Simulation summary

| formula | space group | method | calculated electronic band gap [eV] |
|---|---|---|---|
| GaZnAsS | Pmm2 | HSE06+D3 | 1.20 |